compound	symmetry	case	method	remark	calculated E_gap [eV]	measured
W₃CAs	Cmcm	-	HSE	-	0.00	-
SnH₂Br₂	C2/c	-	TASK	-	5.03	-
La₃O₈ (lanthanum oxide)	P-62m	-	LDA+U	-	0.00	-
Nb-V-Fe compound Nb₂V₃Fe	R-3m	-	r²SCAN	-	0.00	-
Ca-Ga compound Ca₃Ga	P4/mmm	-	HSE	-	0.00	-
V5Se2S2	C2/m	+2.4% biaxial strain in the (001) plane	TASK	-	0.00	-
anatase titanium(IV) oxide	I4₁/amd	-	PBEsol+U	-	2.47	band gap = 3.23 eV (anatase)
GaAlB₂As₄	Ima2	-	GGA-PBEsol	-	0.41	-
Ge₄SiC₃	Pmm2	at 2 gigapascals	DFT-LDA	doubtful: the gap is so narrow that the bands may be crossed or inverted	0.07	-
PoBiBr	P3m1	-	rev-vdW-DF2	-	0.62	-
Cd₃MgS₂Se₂	Cmmm	-	GGA-PBEsol	-	0.00	-
Ca2ScAgS4	P2/m	+1.2% uniaxial strain along [100]	r²SCAN	-	0.78	-
Ru-Ag compound Ru₇Ag	Fmm2	-	PBEsol+DMFT	-	0.00	-
La₆UO₁₂ (lanthanum uranium oxide)	R-3	biaxially strained by +1.5% in the (0001) plane, cell otherwise fixed	HSE	-	3.75	-
MnHfF₆ (manganese hafnium fluoride)	R-3	-	r²SCAN	-	3.78	-
GaAl₃P₂Sb₂	Amm2	ε_[001] = -2%, uniaxial	HSE	-	1.13	-
SnGe3Te4	R-3m	-	HSE	-	0.21	-
Cs2ThBr6	Fm-3m	-	HSE	-	5.48	-
Pu-Co compound PuCo₃	R-3m	+0.5% (0001) biaxial strain	r²SCAN	-	0.00	-
BaBi₂HfO₆ (barium bismuth hafnium oxide)	R3	lattice fixed to that of SrBi₂HfO₆	DD-RSH-CAM	-	4.53	-
Al3P2As	P3m1	at 2 GPa	DFT-LDA	-	1.16	-
Mn-In compound MnIn₁₂	Im-3	at 3 gigapascals	LDA (VWN)	-	0.00	-
NiB₄ (nickel boride)	R-3m	-1.6% (0001) biaxial strain	r²SCAN	-	0.00	-
Sr₂BiI (strontium bismuth iodide)	R-3m	50% unlike-species pairs, P2/m ordering	HSE	-	1.56	-